Compound & System & Functional & Remark & BE(Si 2p3/2) relative to E_vac of the surface prior to adsorption (single-line experimental calibration) [eV] & Si 2p3/2 binding energy shift relative to the substrate peak [eV] & Final-state relaxation term in BE(Si 2p3/2) − BE(substrate Si 2p3/2) [eV] \\
\hline
clean Si(100)-p(2×2) with buckled dimers & Si atom (bonded to F and 3 C) of intact adsorbed SiMe3F, surface coverage 0.85 nm⁻² & r2SCAN ΔSCF on r2SCAN+rVV10 geometries & its lab check passed, but had no case like this; at best metastable, as a reacted form is lower; less sure, as electrons probably drifted into a level that the hole pulls down & 107.33 & 3.09 & 1.91 \\